* BaMn4O8 (I4/m), (121) surface: r2SCAN meta-GGA WF 4.2 eV
* Hf2Mn3Ge(0001) (P6_3/mmc): r2SCAN meta-GGA WF 3.8 eV
* La3MgN(111) (Pm-3m): DFT (PBEsol) WF 3.1 eV
* Ca4IrO6(11-20) (R-3c): r2SCAN+rVV10 WF 3.0 eV
* Fe3In2(0001) (R-3m): r2SCAN meta-GGA WF 4.4 eV
* B2 ScPd(111): r2SCAN meta-GGA WF 3.4 eV
* Y2Cu2Zn(011) (Immm): r2SCAN+rVV10 WF 3.0 eV
* Mg3RhIn (Cmcm), (113) surface: r2SCAN meta-GGA WF 3.9 eV
* Nb4Ni4Si7(501) (I4/mmm), without spin polarization: r2SCAN meta-GGA WF 4.5 eV
* TaPt2 (Immm), (013) surface: r2SCAN meta-GGA WF 5.0 eV
* GaHf4N3(10-10) (P6_3/mmc): r2SCAN meta-GGA WF 3.0 eV
* Sc6Ga2N(110) (Fm-3m): r2SCAN meta-GGA WF 2.7 eV
* Y4In2O(010) (P2_1/m): r2SCAN meta-GGA WF 2.7 eV
* Y3CuGe2(102) (Pnma): r2SCAN+rVV10 WF 3.1 eV
* Fe8Co(321) (I4/mmm): r2SCAN meta-GGA WF 4.0 eV
* AuSn2P(10-17) (R-3m): r2SCAN meta-GGA WF 4.3 eV